Simulation summary

Calculations on Al4Se3S3 in Cm (-1% uniaxial strain along [001]) with GW (G0W0@r2SCAN) yield a computed Eg (direct) of 2.747 eV. Calculations on CsO4I in F-43m with r2SCAN-L (remark: doubtful) yield a hole conductivity effective mass (directional harmonic mean) of 2.977 m_0.